First-principles data

* low-density a-InGaZnO$_4$ (ρ = 5.53 g/cm³), In atom (with a share of the trapped electrons; neighbours O at 2.13, 2.25, 2.29 and 2.64 Å; nearest metal In at 2.85 Å; 1.93 Å from the defect) at an O vacancy holding one H (charge -1; as H on metal; the missing O was bonded to 2 In and 1 Ga; nearest metals In at 1.9 Å, Ga at 1.9 Å, In at 2.1 Å, Zn at 3.9 Å and Zn at 3.9 Å): r²SCAN ΔSCF (remark: not checked against measurements; a learned potential made the glass; metals trap two of the electrons, and in HSE06 such forms are almost never as stable as charge +1; without the cell's charged background, about 0.2 eV higher per unit of positive charge) In 3d core-level shift (CLS) from the mean In binding energy in the pristine film -0.12 eV